Simulation summary

[PBEsol+DMFT at 600 K with a fixed double counting, paramagnetic] ScFeGe [P-62m, No. 189], double counting: fixed, kelvin: 600: calculated paramagnetic-phase band gap from dynamical mean-field theory = 0.0 eV, correlation-induced mass enhancement calculated with DMFT = 2.6, γ_DMFT per f.u. = 31.9 mJ/(mol K²), maximum single-axis long-lived local moment of the paramagnetic phase from DMFT = 1.4 Bohr magnetons, largest equal-time local moment ⟨m_z²⟩^(1/2) from dynamical mean-field theory (DMFT) = 2.17 Bohr magnetons
[DFT (r2SCAN)] Lu2MoO4(SeO3)2 [P-1, No. 2]: atomic volume = 13 Å^3/atom